{"compound": "AlGaInP3", "space_group": "Cm, monoclinic", "system": "-4.5% uniaxial strain along [010], other dimensions held", "method": "DFT (PBE)", "ε(0)": 12}
{"compound": "c-zirconia", "system": "at 5 GPa", "method": "DFT (PBE)", "ε(0)": 41, "experiment": "ZrO2 (cubic, Fm-3m) at ambient pressure: static permittivity = 29.3"}
{"compound": "CGe2O2", "space_group": "I-4m2, tetragonal", "system": "-0.8% biaxial strain in the (001) plane", "method": "PBE+D3(BJ)", "ε(0)": 9}
{"compound": "LiGaAsCl", "space_group": "I212121", "system": "at 6 GPa", "method": "DFT (PBE)", "remark": "doubtful", "ε(0)": 12}